Computed values

* ScNi4Au [F-43m]: r2SCAN magnitude of the Ni spin magnetic moment with spin-orbit coupling 0.28 μ_B, spin contribution to the total magnetic moment with SOC 0.89 μB per formula unit